First-principles data

We ran r²SCAN+rVV10 on Sr2PtAs2 (C2/m) and found that its average imaginary part of the interband relative permittivity (800–2500 nm) is 11.
We ran DFT-r2SCAN on LaPd2Au10 (Fmmm) and found that its average imaginary part of the interband relative permittivity (800–2500 nm) is 41.
When Fe5Ni4 (I4/mmm, no. 139) is calculated with DFT-r2SCAN, the average imaginary part of the interband relative permittivity (800–2500 nm) is 29.
When La2IrCl (R-3m) is calculated with r²SCAN+rVV10, the average imaginary part of the interband relative permittivity (800–2500 nm) is 15.